amorphous In-Ga-Zn oxide (In:Ga:Zn = 3:1:1), In atom (bonded to 5 O and 1 H; to 5 O without the defect; 2.22 Å from the defect) at an O vacancy with one H 2.9 Å away (charge -1; as H on metal; the missing O was bonded to 2 In, 1 Ga and 1 Zn; the metals nearest to the vacant site are Ga at 1.4 Å, In at 2.0 Å, In at 2.2 Å, Zn at 2.4 Å and Ga at 3.2 Å); r²SCAN (remark: such values missed their lab check, which had only other elements; a learned potential made the glass; the structure isn't a minimum in HSE06; it may ionize in a larger cell; metals trap two of the electrons, and in HSE06 such forms are almost never as stable as charge +1); indium-115 quadrupolar coupling C_Q 240 MHz; quadrupolar asymmetry parameter η$_Q$ 0.86
Ta$_4$N$_5$ (I4/m, #87), V_N–B complex, energetically preferred N site, 5 Ta in the coordination shell of B; r²SCAN (remark: not checked against measurements); E$_b$ of interstitial B to the vacancy (no ZPE, E$_b$ > 0 for attraction) 3.75 eV; binding energy E$_b$ between the vacancy and the B interstitial (zero-point vibrations included, positive if binding is favourable) 3.77 eV
MoO$_2$F$_2$* dissociation to MoO$_2$F* + F* on NH/Mo(110) with 10.7 NH species/nm², lateral cell area: 1.12 nm²; r²SCAN+rVV10//rev-vdW-DF2 (remark: the same calculation in rev-vdW-DF2 missed its lab check on clean surfaces' barriers; the layer rearranges into a higher form than its reference, and a lower one may exist; the barrier may be too high, as the path starts above the reactants' lowest state); transition-state energy relative to the adsorbed reactant 0.96 eV
α-SnO, defect pair of a fluorine-on-oxygen substitution and hydrogen at an interstitial site, charge +2, atom: F with 4 Sn at 2.26 to 2.48 Å and 4 O at 2.51 to 2.72 Å, part of the defect; r²SCAN; net Bader charge on F in the ground state -0.83 e
Sc$_2$O$_3$ with an amorphous structure, one N2 molecule, at one cell's bottleneck, in a ring of 5 Sc and 5 O atoms, centred 1.62 Å from the nearest atom of the undisturbed glass, closest contact N to O 2.15 Å, at the transition state; r²SCAN+rVV10 (remark: a learned potential made the glass; bonds of the glass change; for the intact gas, which may also react with the glass; the gas is partly an ion, which semilocal DFT favours; a lower path may be missing); Bader charge q$_{mol}$ of the molecule -0.33 e; intramolecular bond distance 1.129 angstrom; displacement of the most displaced atom of the amorphous host 1.53 angstrom; glass strain energy 1.99 eV
HCOO adsorbed on Ru(10-15) precovered with 8.9 CO per nm², 1.35 nm² cell; RPBE//rev-vdW-DF2 (remark: the same calculation in rev-vdW-DF2 missed its lab check on clean surfaces; the search may have missed a lower arrangement of the layer); formation energy relative to H$_2$O(g), CH$_4$(g) and H$_2$(g) 2.40 eV; adsorption energy relative to that on the clean surface (positive = destabilized) 1.60 eV
zinc-blende GaSb (F$\bar{4}$3m, #216), potassium-on-gallium substitution, growth conditions chosen to minimise the dopant's formation energy, chemical potentials of -1.17 eV (K) and -0.33 eV (Ga) referenced to the elements; r²SCAN+rVV10 with HSE06 band edges (remark: an unsure finite-size correction; not converged with the cell's size; not checked against measurements); defect formation energy at the valence band maximum (q = 0) 3.10 eV; defect formation energy at the valence band maximum (q = -1) 3.49 eV; defect formation energy at the valence band maximum (q = -2) 3.94 eV; formation energy (E$_F$ = E$_g$/2) 3.05 eV
bare monoclinic HfO2(-111), band of the Hf-Cl stretch of Cl bonded to Hf (one mode per cell) at the reacting site before the step HfCl3* → HfCl2* + Cl* (earlier: HfCl4 dissociates at its bond to Cl), 1.3 nm² cell; r²SCAN+rVV10 (remark: not checked against measurements); integrated IR absorption intensity per cell, polarised along the surface normal 34 km/mol
CO adsorbed on bare monoclinic ZrO2(001), coverage 0.93 per nm², intact; r²SCAN+rVV10 (remark: the surface is metastable, as it has a lower form; a bond of the surface opens); surface preparation energy (distortion to the adsorption geometry) 1.75 eV; adsorbate distortion energy 0.89 eV; interaction energy of the strained adsorbate and surface in the distortion/interaction analysis -4.01 eV; E$_{ads}$,nl (nonlocal dispersion part of the adsorption energy) -0.19 eV; change in zero-point energy upon adsorption 0.11 eV; highest adsorbate harmonic frequency 1455 1/cm
initially bare Si(111), with adatoms and rest atoms (2×2), after adsorbing 3.9 HCl per nm², 1.53 nm² cell; r²SCAN+rVV10 (remark: a rebuilt layer, which a real surface needn't reach; from a provisional projection); mean ICOHP per Cl-Si bond, added Cl with 1 Si neighbors -6.88 eV; mean Cl-Si bond order (ICOBI) for added Cl bonded to 1 Si 0.88
wurtzite GaN (P6$_3$mc, #186), defect pair of an indium-on-gallium substitution and a manganese-on-gallium substitution, charge +1, spin 3/2, about C1 symmetry, nucleus: N with 1 Mn at 1.88 Å and 3 Ga at 1.99 to 2.01 Å, 1.88 Å from the atom with the most spin; r²SCAN on HSE06 geometries (remark: in a test radical the isotropic part was over 25% off the all-electron value); a$_{iso}$(¹⁴N) -1.89 MHz; ¹⁴N dipolar HFCC A$_{dip}$ (A∥ = A$_{iso}$ + 2A_dip) -1.66 MHz
a Ga dangling bond (backed by two As and one O) with added OH near the interface of Al2O3 on cation-terminated In0.5Ga0.5As(001), 0.3 Å into the In0.5Ga0.5As from interface 2, the lower cation-terminated (001) face of In0.5Ga0.5As against Al2O3; HISS (remark: one site in one model; the site was built around H, so may be tight; a lower structure may be missing; the passivant also bonds to other atoms; not checked against measurements); binding energy (positive if bound) relative to a free OH radical, charge 0 before and after 4.52 eV; energy released on binding a free OH radical, E$_F$ at the VBM of In$_{0.5}$Ga$_{0.5}$As 3.12 eV; E$_b$ (>0 bound, free OH radical reference) at midgap E$_F$ of In$_{0.5}$Ga$_{0.5}$As 3.54 eV; binding energy (positive if bound) relative to a free OH radical, Fermi level at the CBM of In$_{0.5}$Ga$_{0.5}$As 3.96 eV
B-Nb$_2$O$_5$ (C2/c, #15), nickel-on-niobium substitution; r²SCAN (remark: this charge state isn't settled); Ni site-projected magnetic moment inside the PAW augmentation sphere, defect charge +3 -0.04 Bohr magnetons; Ni site-projected magnetic moment inside the PAW augmentation sphere, defect charge +2 -0.09 Bohr magnetons; Ni site-projected magnetic moment inside the PAW augmentation sphere, defect charge 0 0.01 Bohr magnetons; Ni site-projected magnetic moment inside the PAW augmentation sphere, defect charge -3 1.65 Bohr magnetons
acetylacetone (enol) adsorbed on GaAs(110), with one OH on each top Ga and one H on each top As, non-dissociative adsorption, θ = 0.74 nm⁻²; r²SCAN+rVV10 (remark: the surface is metastable, as it has a lower form); length of the shortest O-H···O H-bond, measured from the surface H atom to the acceptor 1.89 angstrom; largest adsorption-induced change in O-H bond length -0.011 angstrom; largest adsorption-induced change in C-O bond length 0.011 angstrom
SiO$_2$(101) (α-cristobalite, 4.9 single silanols/nm²), band of the Hf-C stretch of CH3 bonded to Hf (mixed with the torsion of OH bonded to Si; one mode per cell) at the reacting site after the step O-H* + Hf(MeCp)2Me(OMe) → O-Hf(MeCp)2Me* + MeOH, A$_{cell}$ = 1.6 nm²; rev-vdW-DF2 (remark: such values missed their lab check in r2SCAN+rVV10; the product may have lower forms); harmonic vibrational frequency 450 1/cm
ZnO (P63mc) with Y on 1.39% of the Zn sites (5.9×10²⁰ cm⁻³), periodic array of neutral dopants, at the undoped r2SCAN lattice, no spin-orbit coupling; r²SCAN (remark: not checked against measurements); E$_V$(doped) − E$_V$(undoped) with the host cores aligned -0.015 eV; band-unfolding weight of the VBM state 96 %; yttrium character of the valence band edge 0.0 %; doping-induced conduction band edge shift (aligned at the host cores) 0.008 eV; fraction of spectral weight preserved at the conduction band edge 98 %; proportion of the CBM wavefunction residing on Y 0.9 %
β-Ga$_2$O$_3$ (C2/m, #12), defect pair of a lithium-on-gallium substitution and a nitrogen-on-oxygen substitution, charge +3, at a 4-fold site of Ga and a 3-fold site of O, C1 symmetry, local vibrational mode: the 2nd highest of 3, mainly a stretch of O-N; r²SCAN (remark: its lab check passed, but had no case like this); harmonic frequency 1267 1/cm; harmonic frequency ω with nitrogen-15 substituted for the defect's nitrogen-14 atom 1240 1/cm; ω$_{harm}$ (¹⁶O→¹⁸O, one O at 1.26 Å from defect N) 1240 1/cm
gas-phase ligand exchange between ScCl$_3$ and GeH$_4$ to form ScHCl$_2$ and GeH$_3$Cl; collision-limit rate theory on r²SCAN-D4//ωB97X-D3(BJ) (remark: not checked against measurements; no saddle was found, and the real rate may be far lower); upper-bound log₁₀[k$_∞$(100 °C)/(cm³ molec⁻¹ s⁻¹)] -31.1; upper-bound log₁₀[k$_∞$(200 °C)/(cm³ molec⁻¹ s⁻¹)] -26.1; upper-bound log₁₀[k$_∞$(300 °C)/(cm³ molec⁻¹ s⁻¹)] -22.9; upper-bound log₁₀[k$_∞$(400 °C)/(cm³ molec⁻¹ s⁻¹)] -20.6
oxidation of Si(OH)$_2$F-CH$_2$SiH$_3$ at its Si-C bond by HO$_2$⁻ ion in water (cluster model of SiC or SiCO), multistep oxidation in 1 M etchant with 3 extra explicit solvent waters; ωB97M-V/SMD//B3LYP-D4 (remark: this method missed its lab check); ΔG of the reactant complex vs. separated reactants (25 °C) -17.2 kJ mol⁻¹; relative Gibbs energy of TS1 (Si-O formation, 25 °C, separated reactants taken as zero) 14.9 kJ mol⁻¹; Gibbs energy of the addition intermediate at 25 °C measured from the isolated reactants -9.4 kJ mol⁻¹; ΔG$_{PC}$ relative to isolated reactants (T = 25 °C) -323.0 kJ mol⁻¹
AlF3, recoiling F atom, α-AlF3 structure, bonded to 2 Al, 176-atom cell at 0 K, kicked along [-0.81 -0.19 1 0.1], 79° from pointing at a bonded neighbour, on a line that passes 0.8 Å from the F atom 3.3 Å ahead; r²SCAN molecular dynamics; highest kinetic energy reached by any atom except the primary knock-on atom after a recoil of 11.9 eV 1.8 eV; highest kinetic energy reached by any atom except the primary knock-on atom after a recoil of 14.3 eV 2.9 eV; highest kinetic energy reached by any atom except the primary knock-on atom after a recoil of 17.2 eV 4.3 eV; highest kinetic energy reached by any atom except the primary knock-on atom after a recoil of 20.6 eV 6.0 eV; highest kinetic energy reached by any atom except the primary knock-on atom after a recoil of 24.8 eV 8.1 eV; highest kinetic energy reached by any atom except the primary knock-on atom after a recoil of 29.7 eV 10.3 eV
antiferrodistortive TiSrO$_3$, defect pair of a fluorine-on-oxygen substitution and a magnesium-on-titanium substitution, charge 0, spin 1/2, on the O site with 4 Sr and 2 Ti at a mean 2.49 Å, about C1 symmetry, nucleus: Sr with 11 O at 2.61 to 2.92 Å and 1 F at 2.97 Å, 2.72 Å from the atom with the most spin; HSE06 (remark: this charge is never the stable one; some of the distortion may be the host's own; the isotropic part lacks core polarization); ⁸⁷Sr Fermi contact constant a 3.48 MHz; dipolar hyperfine coupling constant T of ⁸⁷Sr (A∥ = a$_{iso}$ + 2T) -0.43 MHz
Cu solute at the fcc Ir Σ5 (001) twist boundary, on Ir sites, solute coverage 1.35 atoms/nm²; PBEsol+SOC + Landauer transport (remark: the same calculation in r2SCAN missed its lab check on pure metals' clean boundaries; may not be converged); excess specific resistance relative to the clean boundary 0.054 fΩ m²; resistance-area product 0.666 fΩ m²; mean electron reflection probability 56.1 %; Landauer conductance per unit area 0.8433 ×10¹⁵ S/m²
the transition state for diffusion of F into the Si/Ti-terminated Ti5Si3(0001) surface, the most weakly bound atom of an adsorbed layer of 10.4 F atoms/nm² (5 per cell), with the others left on the surface, between its most stable site up to 2.15 Å deep and that 2.15 to 4.3 Å deep; rev-vdW-DF2; z(F) − z(top atoms of clean surface) -2.79 angstrom; shortest F–Ti distance 2.00 angstrom; nearest-neighbor F–F distance between this atom and the rest of the layer 2.60 angstrom; Bader effective charge of F -0.82 e
Zn$_3$MgSe$_4$ (P$\bar{4}$3m, #215), carbon at an interstitial site, alloy with ordered site occupancies; r²SCAN with HSE06 band edges (remark: a lower state may be missing); zero-phonon line for electron capture in charge state +1 1.43 eV; Franck-Condon shift d$_{FC}$ for capture of an electron by a center of charge +1 2.08 eV
Ga_Si near the interface of the SiO$_2$-capped polar faces of GaN, Ga-face (0001) GaN/a-SiO$_2$ interface 1, site 5.9 Å into the SiO$_2$, bonded to 4 O; HISS (remark: one site in one model; the same calculation in HSE06 missed its lab check); thermodynamic charge-state transition energy (0/-1) from the valence band top of GaN 0.57 eV
hydrogen interstitial defect in a-In-Ti-O, In/Ti = 5/1, S3 (155-atom structural model); r²SCAN + transition-state theory (remark: a learned potential made the glass; the activation energy is too high, to judge by measurements on In-Ga-Zn oxides); log10 D (cm²/s) at 100 °C, q = +1 -18.1; log10 D (cm²/s) at 200 °C, q = +1 -14.8; log10 D (cm²/s) at 300 °C, q = +1 -12.6; log10 D (cm²/s) at 400 °C, q = +1 -11.0
amorphous indium gallium zinc oxide with an atomic ratio of In:Ga:Zn = 1:3:2, O atom (neighbours Ga at 1.82 Å (which has 4 O), Ga at 1.83 Å (4 O), Zn at 1.97 Å (4 O)), defect-free quenched configuration #5, spectral broadening 1 eV, measured ZnO peak used as the energy calibration standard; LAK with a full core hole on r²SCAN geometries (remark: such values missed their lab check; a learned potential made the glass); O K-edge XANES onset energy at σ = 0.25 Mb 532.99 eV; intensity-weighted mean energy of the O K-edge absorption (528–548 eV) 538.77 eV; E$_{peak}$ (O K-edge XAS, peak 1 of 2) 535.6 eV; energy of the 2nd of 2 maxima in the oxygen K-edge X-ray absorption spectrum 545.9 eV
gas-phase conversion of Ga(C$_2$H$_5$)F$_2$ to GaF$_3$ via protonolysis by HF with release of C$_2$H$_6$; ωB97X-D3(BJ); interatomic distance R(Ga-F) of the newly created bond in the first product 1.73 angstrom; Mayer bond order between the newly bonded Ga and F atoms in the first product 1.06; Hirshfeld charge of Ga in the first product 0.83 e; H–C internuclear separation for the new bond in the second-listed product 1.10 angstrom; Mayer bond order of the second product's new hydrogen–carbon bond 0.98
α-Al$_2$O$_3$, molybdenum-on-aluminum substitution, charge 0, spin 3/2, about C3 symmetry, nucleus: Al with 6 O at 1.84 to 1.98 Å, 3.53 Å from the atom with the most spin, mean of 3 alike; DD-PBE0 on HSE06 geometries (remark: the isotropic part lacks core polarization); isotropic ²⁷Al HFCC 3.95 MHz; axial part b of the aluminum-27 hyperfine interaction (A∥ = A$_{iso}$ + 2b) 0.60 MHz
gaseous GaH3(CO), name: carbonyltrihydridogallium; binary-encounter-Bethe (BEB) theory on G0W0 levels//ωB97X-D3(BJ) (remark: not checked against measurements); Maxwellian-averaged ionization rate coefficient at an electron temperature of 2 eV 1.6e-16 m³/s; Maxwellian-averaged ionization rate coefficient at an electron temperature of 3 eV 1.4e-15 m³/s; Maxwellian-averaged ionization rate coefficient at an electron temperature of 5 eV 9.2e-15 m³/s; Maxwellian-averaged ionization rate coefficient at an electron temperature of 10 eV 4.9e-14 m³/s
clean Ge(100)-p(2×2) with buckled dimers, band of the symmetric Si-C stretch of CH3 bonded to Si (one mode per cell) at the reacting site after the step SiMe3(NMe2) → SiMe3* + NMe2*, A$_{cell}$ = 1.3 nm²; GGA-PBEsol (remark: not checked against measurements; the product may have lower forms; rough, from few k-points); in-plane IR intensity per cell (x + y) 17 km/mol
Mo$_2$C (Pbcn, #60), yttrium diffusion via vacancies, on the Mo site, paired with a V_Mo, axes a < c < b, rich limits from the pure elements or spontaneous vacancy formation, competing phases ignored; RPBE on r²SCAN geometries (remark: the same calculation in r2SCAN missed its lab check; diffusion in real samples may be far faster); Mo-rich activation energy for diffusion via equilibrium vacancies 4.83 eV; C-rich activation energy for diffusion via equilibrium vacancies 4.55 eV